## BaZnFeF7 (P21/c)
r2SCAN+U results
field gradient Vzz (Ba): -5.08 ×10²¹ V/m²
field gradient's asymmetry (Ba): 0.81
quadrupole coupling size (Ba): 29.0 MHz
highest NQR line (Ba): 16.0 MHz
field gradient Vzz (Zn): -4.31 ×10²¹ V/m²
field gradient's asymmetry (Zn): 0.11